crystal & space group & functional & volume [A^3/atom] \\
\hline
Mo$_{2}$YBa$_{3}$O$_{9}$ & C2/m & r2SCAN+U & 14.9 \\
Sc$_{5}$Ge$_{3}$C & P6$_{3}$/mcm & r²SCAN & 18.1 \\
MnCeCsTe$_{3}$ & Cmcm & r2SCAN+rVV10 & 38.2 \\
BiAu$_{3}$Pd$_{12}$ & P4/mmm & r²SCAN & 15.9 \\
Bi$_{3}$O$_{4}$F & C2/c & r²SCAN & 17.6 \\
Co2Si-type Ni$_{2}$Ge & - & r²SCAN & 11.6 \\
PuBaRb$_{2}$F$_{8}$ & I-4m2 & r2SCAN+U & 18.7 \\
Ba8BiSb3I4 & R-3m & r2SCAN+rVV10 & 45.4 \\